Calculated properties

According to r2SCAN+U, the (101) surface plane of CaLaCuFeO$_5$ in P4mm (remark: perhaps lowered by a distortion) has a surface formation energy of 1.04 J/m2.

At the r²SCAN level, the (331) surface plane of D03 Fe$_3$Ga in Fm$\bar{3}$m shows a surface formation energy of 2.01 J/m2.

At the PBEsol level, the (111) surface of BaTaO3 in Pm-3m shows a surface formation energy of 1.60 J/m2.

At the r2SCAN+U+rVV10 level, the (30$\bar{1}$) surface plane of FeBrCl$_2$ in C2/c (remark: perhaps lowered by a distortion) shows a surface formation energy of 0.15 J/m2.

At the r²SCAN level, the (100) surface of Fe15Pd in Pm-3m shows a surface formation energy of 2.30 J/m2.

At the PBEsol level, the (001) surface plane of BaCuTiTe$_3$ in Cmcm shows a surface formation energy of 0.45 J/m2.

At the r²SCAN level, the (20-21) surface of Ti3Co3GaGe2 in P-62m shows a surface formation energy of 1.97 J/m2.

According to r²SCAN, the (111) surface plane of Pt$_3$Ge$_2$ in Cmcm has a surface formation energy of 1.18 J/m2.

At the r²SCAN level, the (10$\bar{1}$1) surface plane of Mn$_2$GeC in P6$_3$/mmc shows a surface formation energy of 1.43 J/m2.

According to PBEsol, the (31$\bar{2}$) surface plane of MoTc$_2$B$_2$ in C2/m has a surface formation energy of 2.95 J/m2.

According to r²SCAN, the (112) surface plane of YMnC in P4$_2$/nnm has a surface formation energy of 1.36 J/m2.

According to r²SCAN, the (110) surface plane of beta′-gadolinium molybdate (remark: perhaps lowered by a distortion) has a surface formation energy of 0.56 J/m2.